diamond (C), technetium substitutional (Tc_C), charge +1, spin 1, about Td symmetry, nucleus: C with 4 C at 1.52 to 1.55 Å, 3.93 Å from the atom with the most spin, mean of 12 alike
functional: DD-PBE0 on HSE06 geometries
¹³C isotropic hyperfine parameter a_iso: 1.20 MHz
dipolar ¹³C hyperfine coupling constant T (A∥ = a_iso + 2T): 0.47 MHz
spin density integrated over the atom's Voronoi cell: 0.003 electrons